DFT results

compound; symmetry; functional; calculated E_g sampled on the k-grid (possibly larger than the full-zone gap, set to 0 when less than 0.1 eV) [eV]
Sr₄MoMn₃O₁₂; P4/mmm; PBE+U; 0.00
Tl₂Mn₄O₉; C2/m; PBE+U; 0.00
AgFeTaO₄; P4₃22; PBE+U; 1.89
Mn6Os7Ga16; Fm-3m; DFT (PBE); 0.00
Ag2MnTlF7; Imma; r2SCAN meta-GGA; 0.14
Cr₂NiB₂; Cmcm; DFT (PBE); 0.00
double perovskite MgGd₂TiO₆; -; PBE+U; 3.24
Mg₂VF₈; I4̄2m; PBE+U; 1.73
K₃CrV₂O₈; P3̄m1; PBE+U; 2.87
Ca3Ni2Ga7; R-3m; DFT (PBE); 0.00
Hf₃CoAu₅; R3̄; DFT (PBE); 0.00
NaCo₂TlO₄; C2/m; PBE+U; 0.00
V₄InO₁₀; C2/m; PBE+U; 0.00
Ni₂GaO₄; Fd3̄m; r2SCAN meta-GGA; 0.00
VCr₂GaO₆; C2; PBE+U; 2.15
Fe2PdAs; I-4; DFT (PBE); 0.00